| Compound | Space group | System | Method | Harmonic mean of the directional hole effective masses [mₑ] |
|---|---|---|---|---|
| triclinic CaMgMo2N6 | P1, No. 1 | +1% biaxial strain in the (010) plane | vdW-DF | 0.993 |
| trigonal Ba2CaSe3 | P-3m1, No. 164 | - | TASK | 0.609 |